{"compound": "clean Pt(111)", "system": "surface Pt atom (bonded to 9 Pt, and to Cl of the adsorbate; level with the adsorbate-free surface's top heavy atom) beside reacted SiHCl3 (split into Cl3Si (on Pt) and H (on Pt)), 0.94 nm⁻² coverage", "method": "r2SCAN on r2SCAN+rVV10 geometries", "remark": "other products may be lower", "Q_Bader of Pt (ground state) [e]": 0.03, "Bader charge on Pt in the core-hole state, including the charge of the hole [e]": 0.08}